La(SeO4)F in C2/m by r2SCAN → electrons per atom (filled shells, O 2p) 4.8, band centre from the valence band top (filled shells, O 2p) -1.89 eV, electrons per atom (filled shells, F 2p) 5.5, band centre from the valence band top (filled shells, F 2p) -1.79 eV
Ba2BePaS5 in P21 by r²SCAN+rVV10 → electrons per atom (filled shells, Ba 5p) 6.0, band centre from the valence band top (filled shells, Ba 5p) -13.50 eV, electrons per atom (filled shells, Pa 6d) 2.4, electrons per atom (filled shells, Pa 5f) 1.8, band centre from the valence band top (filled shells, Pa 5f) -1.29 eV, electrons per atom (filled shells, S 3p) 4.9
SrPtSb2 in Cmcm by r²SCAN+rVV10 → electrons per atom (filled shells, Pt 5d) 9.1, band centre from the Fermi level (filled shells, Pt 5d) -3.87 eV, electrons per atom (filled shells, Sb 5s) 1.7, band centre from the Fermi level (filled shells, Sb 5s) -9.76 eV, electrons per atom (filled shells, Sb 5p) 3.7, band centre from the Fermi level (filled shells, Sb 5p) -3.49 eV
La2Pt4Ga3Sn in P-4m2 by r2SCAN → electrons per atom (filled shells, Sn 5p) 2.6, band centre from the Fermi level (filled shells, Sn 5p) -3.49 eV
Nb2W4Si5 in Ibam by r2SCAN → electrons per atom (filled shells, Nb 4d) 4.4, band centre from the Fermi level (filled shells, Nb 4d) -2.91 eV, electrons per atom (filled shells, W 5d) 5.3, band centre from the Fermi level (filled shells, W 5d) -3.38 eV, electrons per atom (filled shells, Si 3p) 2.8, band centre from the Fermi level (filled shells, Si 3p) -4.70 eV
KGdSiTe4 in P21 by r²SCAN+rVV10 → electrons per atom (filled shells, Te 5s) 1.8, band centre from the valence band top (filled shells, Te 5s) -10.41 eV, electrons per atom (filled shells, Te 5p) 4.5, band centre from the valence band top (filled shells, Te 5p) -1.87 eV
NbPd2Pt5 in I4/mmm by r2SCAN → electrons per atom (filled shells, Nb 4d) 4.0, band centre from the Fermi level (filled shells, Nb 4d) -4.03 eV, electrons per atom (filled shells, Pd 4d) 9.3, band centre from the Fermi level (filled shells, Pd 4d) -2.57 eV, electrons per atom (filled shells, Pt 5d) 8.9, band centre from the Fermi level (filled shells, Pt 5d) -3.67 eV
CuAl in P4/nmm by r2SCAN → electrons per atom (filled shells, Cu 3d) 9.7, band centre from the Fermi level (filled shells, Cu 3d) -4.23 eV, electrons per atom (filled shells, Al 3p) 2.5, band centre from the Fermi level (filled shells, Al 3p) -4.73 eV
Tl2ZrF6 in P42/mnm by r2SCAN → electrons per atom (filled shells, F 2p) 5.6, band centre from the valence band top (filled shells, F 2p) -2.79 eV
CrSO4·3H2O in Cc by r²SCAN+U → electrons per atom (filled shells, O 2p) 5.0, band centre from the valence band top (filled shells, O 2p) -5.98 eV
La6Cu2Zn in Immm by r2SCAN → electrons per atom (filled shells, La 5d) 2.4, band centre from the Fermi level (filled shells, La 5d) -1.27 eV, electrons per atom (filled shells, La 4f) 0.1, band centre from the Fermi level (filled shells, La 4f) -1.06 eV, electrons per atom (filled shells, Cu 3d) 9.6, band centre from the Fermi level (filled shells, Cu 3d) -3.39 eV
Rh3Pt8Cu2 in P-1 by r2SCAN → electrons per atom (filled shells, Rh 4d) 8.2, band centre from the Fermi level (filled shells, Rh 4d) -2.63 eV, electrons per atom (filled shells, Pt 5d) 8.9, band centre from the Fermi level (filled shells, Pt 5d) -3.59 eV, electrons per atom (filled shells, Cu 3d) 9.7, band centre from the Fermi level (filled shells, Cu 3d) -2.32 eV
Rb2VCl5 in Fmm2 by r²SCAN+U+rVV10 → electrons per atom (filled shells, Rb 4p) 6.0, band centre from the valence band top (filled shells, Rb 4p) -9.74 eV, electrons per atom (filled shells, V 3d) 3.4, band centre from the valence band top (filled shells, V 3d) -1.93 eV, electrons per atom (filled shells, Cl 3p) 5.6, band centre from the valence band top (filled shells, Cl 3p) -2.55 eV
Mg4PdAg2 in R-3m by r2SCAN → electrons per atom (filled shells, Pd 4d) 9.7, band centre from the Fermi level (filled shells, Pd 4d) -3.06 eV, electrons per atom (filled shells, Ag 4d) 9.9, band centre from the Fermi level (filled shells, Ag 4d) -5.48 eV
Sc3NiSi3 in Pnma by r2SCAN → electrons per atom (filled shells, Sc 3d) 2.0, band centre from the Fermi level (filled shells, Sc 3d) -2.01 eV, electrons per atom (filled shells, Ni 3d) 8.9, band centre from the Fermi level (filled shells, Ni 3d) -2.29 eV, electrons per atom (filled shells, Si 3p) 3.2, band centre from the Fermi level (filled shells, Si 3p) -3.22 eV
ScPd9Zn2 in P4/mmm by r2SCAN → electrons per atom (filled shells, Sc 3d) 1.7, band centre from the Fermi level (filled shells, Sc 3d) -2.60 eV, electrons per atom (filled shells, Pd 4d) 9.4, band centre from the Fermi level (filled shells, Pd 4d) -2.64 eV, electrons per atom (filled shells, Zn 3d) 10, band centre from the Fermi level (filled shells, Zn 3d) -6.92 eV